DFT results

compound	symmetry	case	method	remark	result	experiment
wurtzite CdS	P63mc	-	DFT-PBEsol	-	calculated E_g^dir 0.969 eV	band gap = 2.5 eV (298 K)
La2ScTiO6	P4/mmm	at 1.5 GPa	DFT-PBE	doubtful	net spin moment 0.05 Bohr magnetons per atom	-
ordered Cd₀.₆₂₅Hg₀.₁₂₅Zn₀.₂₅Se	P3m1	-	DFT-PBE	-	average volume per atom 28.4 A^3/atom	-
Sn₄Ge₃C	P4̄3m	ε_[111] = +1.2%, uniaxial	DFT-PBEsol	doubtful	near-Fermi-level density of states (DOS, window half-width ≈ 0.2 eV) 0.123 states/eV per atom	-
Bi₂Mg₂Sr	P3̄m1	ε_[112̄0] = +1.2%, uniaxial	DFT-PBEsol	-	calculated E_g^dir 0.527 eV	-
W3CrO12	P4/mmm	-	SevenNet-l3i5 (machine-learned potential)	-	bulk modulus B 159 GPa	-
ZrY	P6̄m2	-	PET-MAD-S 1.6 (machine-learned potential)	-	average volume per atom 27.4 A^3/atom	-
Al₂B₄N₅P	P3m1	at 6 GPa	SevenNet-l3i5+D3(BJ) (machine-learned potential)	-	average volume per atom 9.0 A^3/atom	-